| Compound | Case | Method | Remark | Log10 of the uptake rate on Ru(0001) over that on SiO2 (150 °C) | Log10 of the uptake rate on Ru(0001) over that on SiO2 (250 °C) |
|---|---|---|---|---|---|
| bare Ru(0001) vs. a-SiO2 (4.1 OH/nm²) | initial uptake of tricarbonyl(2,3-dimethylbutadiene)ruthenium after the inhibitor bis(dimethylamino)dimethylsilane (100 Pa; a full layer wherever it stays), precursor at 10 Pa | transition-state theory on rev-vdW-DF2//r2SCAN+rVV10 (no better than guessing on published processes) | this method missed its lab check on sticking probabilities; first steps on ideal surfaces, not a film's selectivity; one patch of a glass that a learned potential made; the slab has a lower form; this approach missed its lab check on selectivity; uptake on Ru(0001) may be too high; uptake on SiO2 may be too high | 3.9 | 3.2 |